Crystal; Symmetry; System; Functional; Remark; Result
F⁻-induced scission of the Sn–O bond of SnF3-OSi(OH)3 (a model cluster for Sn silicate) in water; -; 3 additional explicit water molecules, 1 M etchant, pathway in which the metal first binds the incoming group; ωB97M-V/C-PCM//B3LYP-D4; "this method missed its lab check; no saddle was found, so a constrained structure stands in for it; includes the metal's uptake of water; the metal may hold too few waters; forms with a further bridge, which can be much lower, were left out"; Gibbs energy of the third transition state relative to the separated reactants (Sn-O breaks, 25 °C) -115.5 kJ/mol
monoclinic ZrO2; #14; Zr-site Li (LiZr), charge -1, C1 symmetry, local vibrational mode: the only one, mainly a stretch of O-O; HSE06 at r²SCAN's lattice; its lab check passed, but had no case like this; harmonic wavenumber 951 cm-1